Computed values

| Crystal | Theory | Remark | Result |
|---|---|---|---|
| the reaction CH3CH2C(O)CCHC* → CH3CHC(O)CCHC* + H* on Mo(110) | r²SCAN+rVV10//rev-vdW-DF2 | the same calculation in rev-vdW-DF2 missed its lab check | activation energy from the adsorbed reactant 0.71 eV |
| BH* + * → B* + H* on Ru(10-15), with * a surface site | optB88-vdW//rev-vdW-DF2 | the same calculation in rev-vdW-DF2 missed its lab check | activation energy from the adsorbed reactant 0.18 eV |
| loss of one F atom from adsorbed CF<sub>2</sub>O to the Rh(211) surface, leaving CFO* and F* | rev-vdW-DF2 | this method missed its lab check | activation energy from the adsorbed reactant 0.23 eV; saddle-point energy with respect to the gaseous reactant -0.63 eV |